DFT results

When an In atom (bonded to 5 O at 2.07 to 2.21 Å) in amorphous In-Ga-Zn oxide (In:Ga:Zn = 3:1:2) (defect-free, quenched sample 1) is calculated with LAK on r2SCAN geometries (remark: such values missed their lab check, which had only other elements; a learned potential made the glass), the ¹¹⁵In quadrupolar coupling constant C_Q is -136 MHz.

When an In atom (bonded to 5 O and 1 H; to 6 O without the defect; 2.07 Å from the defect) at an O vacancy holding two H (charge 0; as two H on metals; the missing O was bonded to 4 In; nearest metals In at 2.0 Å, In at 2.2 Å, In at 2.3 Å, In at 2.6 Å and In at 3.7 Å) in amorphous-phase In2O3 is calculated with HSE06 on r2SCAN geometries (remark: such values missed their lab check, which had only other elements; a learned potential made the glass), the ¹¹⁵In quadrupolar coupling constant C_Q is 369 MHz.

We ran LAK on r2SCAN geometries on an In atom (bonded to 5 O; 2.99 Å from the defect) at interstitial H (charge -1; as H on metal; nearest metals Zn at 1.7 Å, Zn at 1.8 Å, Zn at 2.9 Å, In at 3.0 Å and Ga at 3.6 Å) in InGaZnO4 (amorphous, low density, 5.24 g/cm³) (remark: such values missed their lab check, which had only other elements; a learned potential made the glass; usually not the lowest form at this charge; includes a lasting rearrangement of the glass) and found that its ¹¹⁵In quadrupolar coupling constant C_Q is -392 MHz.

We ran r2SCAN with semicore states on an In atom (bonded to 5 O at 2.12 to 2.25 Å) in amorphous indium gallium oxide with an atomic In:Ga ratio of 2:1 (non-defective cell, melt-quench realization 1) (remark: such values missed their lab check, which had only other elements; a learned potential made the glass; the sign means little, as η is near 1) and found that its ¹¹⁵In quadrupolar coupling constant C_Q is 249 MHz.

When an In atom (bonded to 5 O at 2.07 to 2.24 Å) in a-InGaZnO (In:Ga:Zn = 10:1:1) (non-defective cell, melt-quench realization 1) is calculated with HSE06 on r2SCAN geometries (remark: such values missed their lab check, which had only other elements; a learned potential made the glass), the ¹¹⁵In quadrupolar coupling constant C_Q is 120 MHz.

When an In atom (bonded to 6 O at 2.10 to 2.32 Å) (the higher in coupling of 2 such) in a-InGaZnO (In:Ga:Zn = 4:2:3) (non-defective cell, melt-quench realization 5) is calculated with LAK on r2SCAN geometries (remark: such values missed their lab check, which had only other elements; a learned potential made the glass), the ¹¹⁵In quadrupolar coupling constant C_Q is -141 MHz.

We ran HSE06 on r2SCAN geometries on an In atom (bonded to 7 O; to 6 O without the defect; 3.81 Å from the defect) at an O vacancy holding one H (charge +1; as H on metal; the missing O was bonded to 3 In and 1 Zn; nearest metals Zn at 1.9 Å, In at 2.2 Å, In at 2.4 Å, In at 2.6 Å and In at 3.5 Å) in a-InGaZnO (In:Ga:Zn = 2:1:1) (remark: such values missed their lab check, which had only other elements; a learned potential made the glass) and found that its ¹¹⁵In quadrupolar coupling constant C_Q is -85 MHz.

We ran LAK on r2SCAN geometries on an In atom (bonded to 5 O at 2.06 to 2.16 Å) in amorphous In-Zn oxide (In:Zn = 1:1) (defect-free, quenched sample 2) (remark: such values missed their lab check, which had only other elements; a learned potential made the glass) and found that its ¹¹⁵In quadrupolar coupling constant C_Q is 82 MHz.

When an In atom (bonded to 6 O at 2.09 to 2.34 Å) in amorphous In-Zn oxide (In:Zn = 5:1) (defect-free, quenched sample 1) is calculated with r2SCAN with semicore states (remark: such values missed their lab check, which had only other elements; a learned potential made the glass), the ¹¹⁵In quadrupolar coupling constant C_Q is -154 MHz.

When an In atom (neighbours O at 2.02, 2.08, 2.16 and 2.18 Å; H at 1.85 Å; nearest metal In at 3.17 Å; 1.85 Å from the defect) at an O vacancy holding one H (charge -1; as H on metal; the missing O was bonded to 3 In; nearest metals In at 1.5 Å, In at 2.1 Å, In at 2.4 Å, Zn at 2.4 Å and In at 3.6 Å) in amorphous In-Zn oxide (In:Zn = 2:1) is calculated with r2SCAN (remark: such values missed their lab check, which had only other elements; a learned potential made the glass; it may ionize in a larger cell; metals trap two of the electrons, and in HSE06 such forms are almost never as stable as charge +1; includes a lasting rearrangement of the glass), the ¹¹⁵In quadrupolar coupling constant C_Q is 221 MHz and the EFG asymmetry parameter η is 0.70.

We ran HSE06 on r2SCAN geometries on an In atom (bonded to 5 O; 3.91 Å from the defect) at an O vacancy holding one H (charge +1; as H on metal; the missing O was bonded to 2 In and 2 Zn; nearest metals Zn at 2.2 Å, In at 2.2 Å, Zn at 2.6 Å, Zn at 2.6 Å and In at 2.7 Å) in a-InGaZnO (In:Ga:Zn = 5:1:6) (remark: such values missed their lab check, which had only other elements; a learned potential made the glass) and found that its ¹¹⁵In quadrupolar coupling constant C_Q is 207 MHz.

We ran HSE06 on r2SCAN geometries on an In atom (bonded to 5 O at 2.04 to 2.23 Å) in amorphous In-Ga oxide (In:Ga = 1:1) (defect-free, quenched sample 1) (remark: such values missed their lab check, which had only other elements; a learned potential made the glass) and found that its ¹¹⁵In quadrupolar coupling constant C_Q is 190 MHz.

When an In atom (bonded to 5 O; to 6 O without the defect; 3.15 Å from the defect) at interstitial H (charge -1; as a hydroxyl; nearest metals Zn at 2.4 Å, Zn at 2.4 Å, Zn at 2.6 Å, In at 2.9 Å and In at 3.0 Å) in a-InGaZnO (In:Ga:Zn = 2:1:2) is calculated with r2SCAN (remark: such values missed their lab check, which had only other elements; a learned potential made the glass; it may ionize in a larger cell; metals trap two of the electrons, and in HSE06 such forms are almost never as stable as charge +1; includes a lasting rearrangement of the glass), the ¹¹⁵In quadrupolar coupling constant C_Q is 244 MHz and the EFG asymmetry parameter η is 0.76.

We ran HSE06 on r2SCAN geometries on an In atom (bonded to 6 O; 3.14 Å from the defect) at interstitial H (charge -1; as H on metal; nearest metals In at 1.8 Å, Ga at 1.8 Å, In at 3.1 Å, Ga at 3.1 Å and In at 3.4 Å) in a-InGaZnO (In:Ga:Zn = 3:1:1) (remark: such values missed their lab check, which had only other elements; a learned potential made the glass; usually not the lowest form at this charge) and found that its ¹¹⁵In quadrupolar coupling constant C_Q is -334 MHz.

When an In atom (bonded to 5 O; 2.57 Å from the defect) at an O vacancy (charge +2; the missing O was bonded to 4 In; nearest metals In at 2.3 Å, In at 2.3 Å, In at 2.5 Å, In at 2.6 Å and Ga at 3.7 Å) in amorphous In-Ga-Zn oxide (In:Ga:Zn = 4:1:1) is calculated with HSE06 on r2SCAN geometries (remark: such values missed their lab check, which had only other elements; a learned potential made the glass), the ¹¹⁵In quadrupolar coupling constant C_Q is 286 MHz.